Calculated properties

r²SCAN predicts that AlV5 (#123) (remark: without LO-TO splitting) has a top optical phonon of 344 cm⁻¹.